Simulation summary

r2SCAN+rVV10 gives acetylacetone (enol) adsorbed on Si(100)-(2×1), with one Br on each dimer atom (molecularly adsorbed at 0.85 per nm²) a slab deformation energy of 0.00 eV, a deformation energy of the adsorbate of 0.01 eV, a ΔE_int of the deformed adsorbate and slab of -0.47 eV and an adsorption energy contribution from nonlocal vdW correlation of -0.28 eV.